Computed values

Formula	System	Functional	Remark	Thermochemical threshold energy at 0 K [eV]
the gas-phase dissociative ionization e⁻ + IrCp(vtms)(CO) → Ir(vtms)(CO)⁺ (rearranged) + Cp + 2 e⁻	vtms: vinyltrimethylsilane	PBE0-D3(BJ)//ωB97X-D3(BJ)	not checked against measurements	10.64
gas-phase dissociative ionization e⁻ + BMe(NMe2)2 → BMe(NMe2)⁺ + NMe2 + 2 e⁻	-	CCSD(T)//ωB97X-D3(BJ)	not checked against measurements	10.38
gas-phase ion-pair formation e⁻ + Te(NEtMe)2 → Te(NEtMe)⁻ + NEtMe⁺ (rearranged) + e⁻	-	ωB97M-V//ωB97X-D3(BJ)	not checked against measurements	5.25
the gas-phase dissociative electron attachment e⁻ + As(OH)(OiPr)2 → As(OH)(OiPr) + OiPr⁻	-	PBE0-D3(BJ)//ωB97X-D3(BJ)	not checked against measurements	1.65
gas-phase ion-pair formation e⁻ + CrO2(NEtMe)2 → CrO(NEtMe)2⁺ + O⁻ + e⁻	-	PBE0-D3(BJ)//ωB97X-D3(BJ)	not checked against measurements; the double hybrid and the other functionals disagree	10.25
gas-phase dissociative electron attachment e⁻ + Mg(NH2)(NHtBu) → Mg(NH2) + NHtBu⁻	-	ωB97M-V//ωB97X-D3(BJ)	not checked against measurements	2.67
gas-phase dissociative ionization e⁻ + CoCp(NCMe) → Co(NCMe)⁺ + Cp + 2 e⁻	NCMe: acetonitrile	PBE0-D3(BJ)//ωB97X-D3(BJ)	not checked against measurements; a ground state's spin is unsure	9.31
electron-impact dissociative ionization of gaseous PdF(acac) to neutral PdF and a rearranged acac⁺ cation, with 2 electrons leaving	acac: acetylacetonato	PBE0-D3(BJ)//ωB97X-D3(BJ)	not checked against measurements	11.15